DFT results

formula	symmetry	system	experiment	method	remark	formation energy [eV per atom]
rhombohedral ZnSnN$_{2}$ (zinc tin nitride)	R3m	-	-	MACE-MPA-0 (machine-learned potential)	-	0.08
monoclinic C$_{2}$Ge$_{3}$Si$_{7}$	Cm	-	-	DFT (r2SCAN)	-	0.51
rhombohedral In$_{4}$TeSe$_{2}$S	R3m	-	-	DFT (r2SCAN)	doubtful: it includes the strain energy of another functional's geometry	-0.60
orthorhombic Zr$_{2}$Mo$_{2}$InTe$_{8}$	Imm2	-	-	DFT-PBE	-	-0.48
hexagonal MgSe (magnesium selenide)	P6$_{3}$mc	-	MgSe (phase not stated): formation enthalpy = -272.9 kJ/mol	DFT (LDA)	-	-1.27
ZnTiH6	Imma	-	-	DFT-PBEsol	doubtful: it includes the strain energy of another functional's geometry	0.05
orthorhombic BaScInSi$_{2}$	Cmmm	-	-	DFT-PBE	-	-0.31
ZrMoS4	-	sheet	-	DFT (LDA)	-	-1.13
tetragonal Li$_{2}$YInO$_{4}$	I-4m2	-	-	DFT (r2SCAN)	-	-2.53
Na2AgBiSb2	P-4m2	-	-	PET-MAD-S 1.6 (machine-learned potential)	doubtful: it relaxed to a cell whose proportions differ from the given one's by over 8%	-0.19
MgHgHF3	Cmcm	-	-	DFT-PBEsol	-	-1.84
Ge2Sb2Te5	P1	P1 order with 56% unlike pairs	Ge2Sb2Te5 (layered tetradymite-like, P-3m1): formation enthalpy = -96.16 kJ/mol (298 K, silver-saturated, extrapolated from 455-505 K, EMF of galvanic cells)	PET-OMAD-S (machine-learned potential)	-	-0.07
hexagonal NbVN$_{2}$	P-6	-	-	DFT (r2SCAN)	-	-1.28
trigonal Zr$_{2}$HfN$_{3}$	P-3m1	-	-	rev-vdW-DF2	-	-2.07
tetragonal CrCo$_{3}$Tl$_{2}$Se$_{4}$	P-4m2	-	-	DFT (r2SCAN)	doubtful: it includes the strain energy of another functional's geometry	-0.24
rhombohedral Na$_{4}$CrPtF$_{12}$	R-3m	-	-	DFT (r2SCAN)	doubtful: it includes the strain energy of another functional's geometry	-2.50
trigonal SiGe$_{15}$	P3m1	-	-	DFT (LDA)	-	0.01
NiCu	P-6m2	-	-	LAK	doubtful: it includes the strain energy of another functional's geometry	0.13
rhombohedral CaMgOS	R3m	-	-	MACE-MPA-0 (machine-learned potential)	-	-2.18
BaMg3Al2Nb2O12	I4mm	-	-	DFT-PBEsol	-	-2.67
orthorhombic HfTaW$_{2}$Si$_{4}$	Pmmm	-	-	DFT-PBE	doubtful: it includes the strain energy of another functional's geometry	-0.07
cubic Pt$_{2}$BeGa	Fm-3m	-	-	SevenNet-0 (machine-learned potential)	-	-0.60
orthorhombic TiVSi$_{2}$	Pmm2	-	-	MACE-MPA-0 (machine-learned potential)	-	-0.42
monoclinic TaPtS$_{4}$	P2/m	-	-	rev-vdW-DF2	doubtful: it includes the strain energy of another functional's geometry	-0.73